Computed values

Within PBEsol, BaAgBiS3 in P21/m, monoclinic (remark: without LO-TO splitting) is found to have an ω_max(Γ) of 260 cm⁻¹.
Within PBEsol, Sr3STeSe in P2/m, monoclinic is found to have a transverse elastic wave velocity in the polycrystal of 2.467 km/s and a Debye temperature from elastic constants of 259.9 K.
Within HSE06, FrRb2TaTe4 in I-42m, tetragonal is found to have an a-axis length of 8.921 angstrom, a cell parameter along the c axis of 9.465 angstrom, a theoretical density of 4.785 g/cm3, an average nearest-neighbor distance of 3.030 angstrom and a minimum interatomic distance of 2.618 angstrom.
Within r2SCAN, the (11-20) surface of ZrNb3N4 in P-6m2 (7.5 Å film) is found to have a density of states within about 0.2 eV of the Fermi energy of 0.588 states/eV per atom.
Within r2SCAN, a chromium substitutional on tungsten in W2B in I4/mcm, tetragonal (on 1 of 16 sublattice sites) is found to have an a-axis length of 5.543 angstrom, a cell parameter along the c axis of 4.726 angstrom, a mean dopant–neighbour distance over the 15 closest atoms of 2.719 angstrom and an atomic volume change ΔΩ/Ω0 of -1.342 %.
The (100) surface of SrLa4Se5 in I4/mmm, tetragonal (film 8.5 angstroms in thickness) was studied in HSE06, where its computed Eg equals 0.0 eV.
Ta2W3Mo2 in R-3m, rhombohedral was studied in HSE06 (remark: doubtful: it includes the strain energy of another functional's geometry), where its formation energy from the elements equals -0.1 eV atom⁻¹.
Within OFR2, a tin substitutional on indium in HfPdIn in P31m, trigonal (on 1 of 9 sublattice sites) (remark: doubtful: it includes the strain energy of another functional's geometry) is found to have a substitutional energy of -0.1 eV.
Within PBEsol, the (11-20) surface of MgCd4S3Se2 in R3m, rhombohedral (film 4.2 angstroms in thickness) is found to have a computed smallest direct gap of 2.211 eV.
A neutral Au vacancy in AuAg3 in C2/m (36-atom cell) was studied in r2SCAN, where its mean outward relaxation of the nearest neighbours around the defect equals -0.044 angstrom and its maximum host-atom displacement equals 0.061 angstrom.
A neutral La-on-Ga antisite (12-fold site) in LaAuGa5 in P4/mmm (28-atom cell, from the pure elements) was studied in r2SCAN, where its formation enthalpy equals -2.0 eV.
The (010) surface of K2HSBr in P21/m (9.6 Å film) was studied in HSE12s, where its computed smallest direct gap equals 4.097 eV.